- amorphous phase of InGaZnO₄ (270 K/ps quench), O atom (bonded to 1 In, 1 Ga and 1 Zn; 3.34 Å from the defect) at an O vacancy (charge 0; the missing O was bonded to 1 In, 1 Ga and 2 Zn; nearest metals Ga at 1.5 Å, In at 1.9 Å, Zn at 2.2 Å, Zn at 2.5 Å and In at 3.5 Å): LAK on r2SCAN geometries (remark: such values missed their lab check; a learned potential made the glass) quadrupole coupling C_Q of ¹⁷O 5.21 MHz
- a-In–Ga–Zn–O with cation ratio In:Ga:Zn = 1:1:4, O atom (bonded to 1 In, 1 Ga and 1 Zn at 1.87 to 2.10 Å), defect-free, melt-quenched sample 1: r2SCAN with semicore states (remark: such values missed their lab check; a learned potential made the glass) quadrupole coupling C_Q of ¹⁷O 5.41 MHz